Q: What does DFT-r2SCAN give for the (110) surface of MgPtCuIn in F-43m (4.5 Å film)?
A: The work function is 3.83 eV.

Q: What does DFT-HSE06 give for a tin atom occupying a silicon lattice site in WTi2C2Si in P63/mmc, #194 (1 in 8)?
A: The substitution energy is 0.65 eV.

Task: estimate the DFT (LDA) result for neutral zirconium on the selenium site (4-fold site) in ScZr4Se8 in R-3m, #166 (26-atom cell, from the pure elements) (remark: doubtful: it includes the strain energy of another functional's geometry).
Answer: defect formation energy 3.79 eV

Task: estimate the WC result for C15 TaV2 in Fd-3m.
Answer: density of states within about 0.4 eV of the Fermi level 1.374 states/eV per atom

Task: estimate the DFT-r2SCAN result for neutral tellurium on the germanium site in CoGeTe in Pbca, #61 (24-atom cell).
Answer: mean outward shift of the defect site's first shell of neighbours 0.072 Å and largest shift of a host atom 0.142 Å

Task: estimate the DFT-PBEsol result for ScHfIrCu in F-43m, #216.
Answer: volume 16.6 Å³ per atom

Q: What does DFT-HSE06 give for the (11-20) face of Y2CS in P63/mmc, #194 (5.5 Å film)?
A: The calculated smallest direct gap is 0.892 eV.

Task: estimate the DFT-PBEsol result for Ag3Zn6GaB2O12 in I222, #23 (remark: doubtful: the gap is so narrow that the bands may be inverted).
Answer: mean electron mass 0.22 electron masses

Task: estimate the DFT-HSE06 result for the (1 0 0) face of Pt2ZnGa2 in P4/mbm, #127 (13.9 Å film).
Answer: work function 4.91 eV

Q: What does DFT-r2SCAN give for a neutral barium-site vacancy in BaAlSnH in P3m1, #156 (36-atom cell, from the pure elements)?
A: The defect formation energy is 4.70 eV.

Q: What does DFT-PBEsol give for the (1 0 0) face of MoCoNi2 in I4/mmm, #139 (3.5 Å film)?
A: The calculated band gap is 0.00 eV.

Task: estimate the DFT-HSE06 result for the (1 1 0) face of HfZr2NbN4 in P4/mmm, #123 (6.7 Å film) (remark: doubtful: it includes the strain energy of another functional's geometry).
Answer: surface energy 1.51 J/m²

Task: estimate the DFT-PBEsol result for the (0 0 1) face of rock-salt NaCl in Fm-3m, #225 (11.2 Å film).
Answer: surface energy 0.17 J/m²
When it is measured, the surface energy is 0.3 J/m² ((001) face, extrapolated to 0 K, cleavage or contact angle).

Q: What does DFT-PBEsol give for Sc3IrRhSn in I4/mmm?
A: The energy of formation is -0.89 eV per atom.

Task: estimate the DFT-HSE06 result for a neutral bismuth-site vacancy (4-fold site) in HfZr2Ni4Bi4 in Fmm2, #42 (33-atom cell).
Answer: calculated gap between filled and empty levels 0.000 eV

Task: estimate the DFT-PBEsol result for the (110) surface of Na2LiCoH6 in Fm-3m (7.4 Å film).
Answer: surface energy 0.65 J/m²

Q: What does SCAN give for a sheet of Ca2MnBr6 in C2/m (1 layer)?
A: The electron affinity is 3.76 eV.

Q: What does r²SCAN+SOC give for the (100) surface of CaHfS3 in Pnma (10.4 Å film) (remark: doubtful: it includes the strain energy of another functional's geometry)?
A: The surface energy is 0.73 J/m².

Q: What does ωB97X give for a neutral nitrogen-site vacancy (site 1 of 4) in Mg2SnSiN4 in P21, #4 (32-atom cell) (remark: doubtful)?
A: The calculated widest gap near the Fermi level is 5.129 eV.

Q: What does BEEF-vdW give for a zirconium atom occupying a vanadium lattice site in Cu3Au-type VIr3 (25% Zr)?
A: The density of states within about 0.4 eV of the Fermi level is 0.621 states/eV per atom.

Task: estimate the GFN1-xTB (tight binding) result for Al4As3P in Pm-3m.
Answer: volume 16.6 Å³ per atom

Task: estimate the DFT-PBEsol result for a nitrogen atom occupying a phosphorus lattice site (site 1 of 2) in Ga7P2As3Sb2 in R3m, #160 (25% N).
Answer: calculated gap between filled and empty levels 0.000 eV

Q: What does DFT-r2SCAN give for a neutral vanadium-site vacancy in TiV2Sb in P42/mmc, #131 (32-atom cell)?
A: The density of states within about 0.4 eV of the Fermi level is 1.086 states/eV per atom.

Task: estimate the N12 result for a neutral Cs vacancy in Cs2UO2Cl4 in C2/m (36-atom cell, from the pure elements) (remark: doubtful: it includes the strain energy of another functional's geometry).
Answer: defect formation energy 5.16 eV